First-principles data

Task: estimate the HSE06 result for ordered LaNiAs₀.₅P₀.₅ (space group P-6m2).
Answer: V/N 20 Å³/atom

Task: estimate the HSE06 result for Cd₃Hg₃Se₂Te₄ (space group Cm) (uniaxially strained by +1.2% along [010]).
Answer: calculated band-gap energy 0.6 eV

Task: estimate the mBEEF result for HfZrTiN₃ (space group P3m1).
Answer: electronic DOS in a window of about ±0.2 eV centered on the Fermi energy 0.344 states/eV per atom

Q: What does r2SCAN+D3(BJ) give for YHAt₂ (space group P6₃/mmc)?
A: The lowest Γ-point phonon frequency excluding acoustic modes (imaginary reported as negative) is 12.24 cm⁻¹.

Task: estimate the LDA result for BaSrPdGa (space group R3m).
Answer: V/N 33 Å³/atom

Q: What does HSE06 give for Zr₃W₂ (space group I4/mmm) (constrained to the Ta₃W₂ lattice)?
A: The electronic DOS in a window of about ±0.2 eV centered on the Fermi energy is 1.035 states/eV per atom.

Task: estimate the PBEsol result for zinc telluride (space group P6₄22) (-1.2% (11-20) biaxial strain).
Answer: lowest Γ-point phonon frequency excluding acoustic modes (imaginary reported as negative) 45.62 cm⁻¹

Q: What does PBEsol give for LiCu₂PSe₄ (space group I-42m) (remark: doubtful)?
A: The average ε_∞ is 10.66 and the mean long-wavelength refractive index is 3.265.

Q: What does PBEsol give for ordered Ba₀.₂₅Sr₀.₇₅Sn₀.₂₅Ge₀.₇₅ (space group Pmm2)?
A: The B_0 is 38 GPa.

Task: estimate the MGGAC result for In₇P₆As (space group R3m).
Answer: reciprocal of the direction-averaged inverse hole effective mass 0.293 m_0

Q: What does HISS give for CaNb2Ir2 (space group I4/mmm)?
A: The electronic DOS in a window of about ±0.2 eV centered on the Fermi energy is 0.372 states/eV per atom.

Q: What does r2SCAN+D4 give for ordered Mg₀.₈Zn₀.₂S₀.₄Se₀.₆ (space group Imm2) (+1.5% (001) biaxial strain)?
A: The V/N is 24 Å³/atom.